DFT results

At the r²SCAN level, an O atom (bonded to 3 In and 1 Zn; to 4 In without the defect; 3.69 Å from the defect) at interstitial H (charge -1; as a hydroxyl; nearest metals In at 2.7 Å, In at 2.8 Å, In at 2.9 Å, Ga at 2.9 Å and Zn at 3.1 Å) in amorphous In-Ga-Zn oxide (In:Ga:Zn = 3:1:1) (remark: such values missed their lab check; a learned potential made the glass; it may ionize in a larger cell; metals trap two of the electrons, and in HSE06 such forms are almost never as stable as charge +1; includes a lasting rearrangement of the glass) shows an oxygen-17 quadrupolar coupling C_Q of -2.08 MHz and an asymmetry ηQ of the quadrupole coupling tensor of 0.86.